| crystal | space group | case | functional | remark | result |
|---|---|---|---|---|---|
| zinc-blende InP | F-43m | Ga migration by the interstitial mechanism, path: the lowest for long-range travel, charge +1 | r²SCAN | - | activation energy for migration 1.10 eV |
| WSi2 | I4/mmm | vacancy-assisted iridium migration, occupying the W lattice site, associated with a missing W atom | RPBE on r2SCAN geometries | not checked against measurements; an upper bound; activation energies built on it missed their lab check | barrier to migration parallel to the (001) plane 6.22 eV; upper bound on the barrier to 3D long-range migration, Em 8.28 eV; highest transition-state energy among the impurity hops, referenced to the ground-state impurity–vacancy complex 3.87 eV |
| CoSi2 | Fm-3m | interstitial cadmium diffusion | PBEsol on r2SCAN geometries | not checked against measurements | 3D migration barrier 2.78 eV; highest saddle-point energy along the Cd diffusion path relative to bulk Cd 5.88 eV |
| RuSi | Pm-3m | Ir migration by the interstitial mechanism | r²SCAN | not checked against measurements | 3D migration barrier 0.69 eV; highest saddle-point energy along the Ir diffusion path relative to bulk Ir 8.32 eV; relative energy of the true interstitial configuration, referenced to the most stable configuration with the atom on a host site 0.01 eV; migration barrier for purely interstitial diffusion, without occupying a host lattice site 0.69 eV |
| Ni3Si | Pm-3m | vacancy-assisted rhodium migration, occupying the Ni lattice site, associated with a missing Ni atom | optB86b-vdW on r2SCAN geometries | not checked against measurements; an upper bound; activation energies built on it missed their lab check | 3D migration barrier 1.09 eV; highest transition-state energy among the impurity hops, referenced to the ground-state impurity–vacancy complex 0.95 eV |
| Au | Fm-3m | vacancy-assisted iridium migration, occupying the Au lattice site, associated with a missing Au atom | RPBE on r2SCAN geometries | not checked against measurements | 3D migration barrier 1.45 eV; highest transition-state energy among the impurity hops, referenced to the ground-state impurity–vacancy complex 1.45 eV; solute–vacancy binding enthalpy at 0 K (positive when the pair is bound) 0.03 eV |
| NbC | Fm-3m | interstitial zinc diffusion | optB86b-vdW on r2SCAN geometries | not checked against measurements | 3D migration barrier 2.15 eV; highest saddle-point energy along the Zn diffusion path relative to bulk Zn 9.24 eV |
| diffusion of the O self-interstitial along the (01-12) twin boundary in corundum Al2O3 | - | Q = -2 | HSE06 | the same calculation in r2SCAN missed its lab check; no finite-size charge correction | migration barrier along [2-1-10] 1.06 eV; migration barrier along [01-1-1] 0.47 eV; lowest activation energy for migration along the boundary minus that in the bulk -0.04 eV |